Simulation summary

* substitutional nitrogen impurity (N_O) in an amorphous oxide of Ga and Zn in the atomic ratio 1:5, oxygen position formerly bound to one gallium (1.82 Å) and three zinc atoms (1.94, 2.07, 2.11 Å): r2SCAN meta-GGA (remark: a learned potential made the glass; not checked against measurements, and a related check on crystals missed; one site in one model; includes a lasting rearrangement of the glass) (−/+) charge transition level above the VBM 0.72 eV
* diamond-cubic Ge (space group Fd-3m), Rh on Ge's site: r2SCAN with HSE06 band edges (remark: an unsure finite-size correction; spin-orbit coupling matters here, and is left out; less sure for a partly filled d or f shell; a charge may not be stable; this method missed its lab check) (0/+) charge transition level above the VBM 0.10 eV, donor ionization energy (0/+) 0.66 eV
* silicon carbodiimide nitride (Si<sub>2</sub>CN<sub>4</sub>) (space group #41), Gd<sub>Si</sub> defect: r2SCAN with HSE06 band edges + a polaron self-interaction correction (remark: the host's gap may be too narrow; this method missed its lab check; 4f levels left out) acceptor ionization energy (−/0) 1.51 eV, (−/0) charge transition level below the CBM 4.27 eV
* amorphous InGaZnO<sub>4</sub> with one O atom replaced by N, oxygen position formerly bound to one zinc (1.96 Å) and two indium atoms (2.03, 2.08 Å): r2SCAN meta-GGA (remark: a learned potential made the glass; not checked against measurements, and a related check on crystals missed; one site in one model; in a larger cell the conduction band may take its electrons) (−/+) charge transition level above the VBM 0.66 eV
* hafnium oxide (HfO<sub>2</sub>) (space group #29), In<sub>Hf</sub> defect: r2SCAN with HSE06 band edges + a polaron self-interaction correction (remark: a charge may not be stable; the host's gap may be too narrow; the carriers probably lie mostly on the host's atoms; this method missed its lab check) acceptor ionization energy (−/0) 0.82 eV, (−/0) charge transition level below the CBM 5.26 eV
* monoclinic zirconia, Nb<sub>Zr</sub> defect: HSE06 hybrid DFT (remark: less sure for a partly filled d or f shell; the host's gap may be too narrow; this method missed its lab check) (0/+) charge transition level above the VBM 3.85 eV, donor ionization energy (0/+) 1.42 eV, acceptor ionization energy (−/0) 4.47 eV, (−/0) charge transition level below the CBM 0.79 eV
* substitutional O on the S site in a freestanding pentagonal PdS<sub>2</sub> monolayer: HSE06 hybrid DFT (remark: such values missed their lab check) (0/+) charge transition level above the VBM -0.18 eV, donor ionization energy (0/+) 2.36 eV, (+1/0) transition level referenced to vacuum -6.38 eV, acceptor ionization energy (−/0) 2.44 eV, (−/0) charge transition level below the CBM -0.25 eV, (0/-1) transition level referenced to vacuum -3.76 eV
* gallium aluminum nitride (GaAl<sub>7</sub>N<sub>8</sub>) (space group #8), H<sub>i</sub> defect, atomically ordered alloy: HSE06 hybrid DFT (remark: a lower state may be missing; the host's gap may be too narrow) (−/+) charge transition level above the VBM 3.14 eV, (−/+) charge transition level below the CBM 2.09 eV
* HZO (HfZrO<sub>4</sub>) (space group #65), W<sub>i</sub> defect: DD-RSH-CAM (remark: a lower state may be missing; spin-orbit coupling matters here, and is left out; less sure for a partly filled d or f shell; an unsure finite-size correction; this method missed its lab check) (5+/6+) charge transition level above the VBM 2.91 eV, (5+/6+) charge transition level below the CBM 3.54 eV
* MgO (space group Fm-3m), vacancy of Mg next to interstitial H, in its lowest form at each charge: HSEsol (remark: not checked against measurements) (0/+) charge transition level above the VBM 0.19 eV, ∂(ε(+1/0) − E<sub>VBM</sub>)/∂P -4 meV/GPa, pressure coefficient of the energy separation from the (+1/0) level up to the CBM 68 meV/GPa
* substitutional Sb on the Sn site in a freestanding puckered SnSe monolayer: rev-vdW-DF2 (remark: the same atoms are lower as another defect; an unsure charge correction; its spin or shape changed in this method; such values missed their lab check) (2−/−) charge transition level above the VBM 1.70 eV, (2−/−) charge transition level below the CBM -0.68 eV, (-1/-2) transition level referenced to vacuum -2.84 eV
* N on Te's site in free-standing monolayer GaTe: HSE06 hybrid DFT (remark: such values missed their lab check) acceptor ionization energy (−/0) 0.81 eV, (−/0) charge transition level below the CBM 1.36 eV, (0/-1) transition level referenced to vacuum -4.92 eV
* rhombohedral yttrium oxyfluoride (space group #166), Ta<sub>Y</sub> defect: DD-RSH-CAM (remark: spin-orbit coupling matters here, and is left out; less sure for a partly filled d or f shell; the host's gap may be too wide) (+/2+) charge transition level above the VBM 5.78 eV, (+/2+) charge transition level below the CBM 2.75 eV, (0/+) charge transition level above the VBM 6.22 eV, donor ionization energy (0/+) 2.30 eV
* amorphous In<sub>2</sub>O<sub>3</sub> with one O atom replaced by N, 4-fold O site, pre-defect In–O distances 2.06/2.08/2.19/2.24 Å: r2SCAN meta-GGA (remark: a learned potential made the glass; not checked against measurements, and a related check on crystals missed; one site in one model) (−/+) charge transition level above the VBM 0.75 eV
* 4H-silicon carbide, Au<sub>i</sub> defect: DD-RSH-CAM (remark: a lower state may be missing; spin-orbit coupling matters here, and is left out; less sure for a partly filled d or f shell; a charge may not be stable; the guest may have taken a host atom's site; this method missed its lab check) (2+/3+) charge transition level above the VBM 0.02 eV, (2+/3+) charge transition level below the CBM 3.31 eV
* alpha-Al2O3 (space group R-3c), Hf on Al's site, net spin 0 μB at charge -1 and 1 μB at charge -2: HSE06 hybrid DFT (2−/−) charge transition level above the VBM 7.96 eV, (2−/−) charge transition level below the CBM 0.15 eV
* silicon (Si), Er<sub>Si</sub> defect: r2SCAN with HSE06 band edges (remark: not converged with the cell's size; a charge may not be stable; this method missed its lab check; 4f levels left out) (0/+) charge transition level above the VBM 0.45 eV, donor ionization energy (0/+) 0.69 eV, acceptor ionization energy (−/0) 0.67 eV, (−/0) charge transition level below the CBM 0.47 eV; vs experimental value: Si (Fd-3m): defect level below the conduction band 170 meV, or 0.17 eV (for Er, donor, Er-related defect, thermal activation energy of photocurrent, junction photocurrent spectroscopy)
* anosovite-type tantalum(V) nitride, Br<sub>N</sub> defect, 8f position, CN = 3 (Ta), average neighbour distance 2.01 Å: HSE06 + a hydrogenic model with r2SCAN's band mass (+/2+) charge transition level above the VBM 2.26 eV, (+/2+) charge transition level below the CBM 0.01 eV, (0/+) charge transition level above the VBM 2.27 eV, donor ionization energy (0/+) 0.00 eV
* substitutional Zn on the Ge site in a freestanding puckered GeS monolayer: r2SCAN+rVV10 + SOC (remark: an unsure charge correction; such values missed their lab check) (2−/−) charge transition level above the VBM 2.50 eV, (2−/−) charge transition level below the CBM -0.54 eV, (-1/-2) transition level referenced to vacuum -2.84 eV
* indium phosphide (InP), Vac<sub>P</sub> defect, spin state with total moment 1 μB for defect charge +2 and 0 μB for defect charge +1: HISS (remark: one charge is never the lowest (negative U); this method missed its lab check) (+/2+) charge transition level above the VBM 0.38 eV, (+/2+) charge transition level below the CBM 1.35 eV
* 2H-molybdenum disulfide, Si<sub>i</sub> defect: G0W0 from r2SCAN + r2SCAN+rVV10 relaxation energies (remark: a lower state may be missing; not converged with the cell's size; not checked against measurements) (+/2+) charge transition level above the VBM 0.67 eV
* wurtzite beryllium oxide (space group #186), Sb<sub>Be</sub> defect: HSE06 hybrid DFT (remark: not converged with the cell's size; an unsure finite-size correction; a charge may not be stable; the host's gap may be too narrow) (5−/4−) charge transition level above the VBM 8.90 eV, (5−/4−) charge transition level below the CBM 0.67 eV
* gallium antimonide (GaSb), Ru<sub>Ga</sub> defect: G0W0 from r2SCAN + r2SCAN+rVV10 relaxation energies (remark: an unsure finite-size correction; spin-orbit coupling matters here, and is left out; less sure for a partly filled d or f shell; not converged with the cell's size; not checked against measurements) (0/+) charge transition level above the VBM 0.36 eV
* Sn_Hf in free-standing monolayer 1T-HfSe<sub>2</sub>: rev-vdW-DF2 (remark: such values missed their lab check) acceptor ionization energy (−/0) 0.37 eV, (−/0) charge transition level below the CBM 0.20 eV, (0/-1) transition level referenced to vacuum -5.32 eV, (2−/−) charge transition level above the VBM 0.70 eV, (2−/−) charge transition level below the CBM -0.13 eV, (-1/-2) transition level referenced to vacuum -4.99 eV